According to r2SCAN+U+rVV10, FeGaO₂Cl₂ [P2₁] has a magnetic moment of 0.00 Bohr magnetons per atom.
According to DFT-r2SCAN, Y3Cu4Sn4 [Immm] has a magnetic moment of 0.00 Bohr magnetons per atom.
At the DFT-r2SCAN level, RbNaGe₂O₃ [R32] shows a magnetic moment of 0.00 Bohr magnetons per atom.
At the DFT-r2SCAN level, Na₃AsS₄ [Cmc2₁] shows a magnetic moment of 0.00 Bohr magnetons per atom.
At the DFT-r2SCAN level, RaAl₄ [I4/mmm] shows a magnetic moment of 0.00 Bohr magnetons per atom.
According to DFT-r2SCAN, Ca3PdSi [C2/m] has a magnetic moment of 0.00 Bohr magnetons per atom.
According to DFT-r2SCAN, V₄ZnGe₃ [I4/mcm] has a magnetic moment of 0.00 Bohr magnetons per atom.
According to DFT-r2SCAN, Th₂TlCN [I4̄m2] has a magnetic moment of 0.00 Bohr magnetons per atom.
At the r2SCAN+rVV10 level, TlScTe₂ [P3̄m1] shows a magnetic moment of 0.00 Bohr magnetons per atom.
According to r2SCAN+rVV10, CuAu-ordered CuInTe2 [P-4m2] has a magnetic moment of 0.00 Bohr magnetons per atom.
According to r2SCAN+rVV10, RhSbS [Pmn2₁] has a magnetic moment of 0.00 Bohr magnetons per atom.
According to DFT-r2SCAN, ScCu₄Sn [F4̄3m] has a magnetic moment of 0.00 Bohr magnetons per atom.
At the DFT-r2SCAN level, LaTiTa₅Mo₃ [P4/nmm] shows a magnetic moment of 0.00 Bohr magnetons per atom.
According to DFT-r2SCAN, KRaBaPt [P3m1] has a magnetic moment of 0.00 Bohr magnetons per atom.
According to DFT-r2SCAN, RbPd₂P₂ [I4/mmm] has a magnetic moment of 0.00 Bohr magnetons per atom.
At the r2SCAN+D4 level, PaCBr [P4/nmm] shows a magnetic moment of 0.00 Bohr magnetons per atom.